1. Zr [P63/mmc, No. 194], fully relaxed (0001)[2-1-10] shear deformation: r²SCAN (remark: not checked against measurements) γ_eng at τ_peak 17.5 %
2. InSb [F-43m], in shear on (111) along [-1-12], other stresses relaxed: PBEsol (remark: not checked against measurements) γ_eng at τ_peak 26.7 %
3. TiO2 (titanium oxide) [I41/amd, No. 141], anatase, [100] shear on (010) under otherwise stress-free conditions: r²SCAN (remark: not checked against measurements; in r2SCAN an instability sets in before the peak) γ_eng at τ_peak 38.5 %